DFT results

HSE06-D3(BJ)//r2SCAN+rVV10 with a ωB97M-V cluster correction run on (101) face of α-cristobalite (SiO2) bearing 4.9 single silanols (≡Si–OH) per square nanometre, reaction O-H* + SiH2I2 → O-SiHI2* + H2 (first ligand exchange), 1.63 nm² cell (remark: not checked against measurements) finished: reactant adsorption energy (negative if bound) = -0.71 eV, E_rxn (non-interacting reactants to non-interacting products) = -1.37 eV, ΔE_rxn from separated reactants to products still adsorbed on the surface = -1.44 eV, energy of desorption of the volatile reaction product = 0.07 eV
r2SCAN+rVV10 run on Si(100)(2×1)-H, one H atop each dimer atom, etch step (*Ge)2(*GeH)SiH + HCl(g) → (*Ge)2SiHCl + *GeH2 (HCl breaking the Si-Ge dimer bond; Ge in place of three of the site's Si neighbours), 1.18 nm² cell (remark: not checked against measurements) finished: adsorption energy before reaction (negative if bound) = -0.13 eV, energy change from the separated reactants to the product = -0.83 eV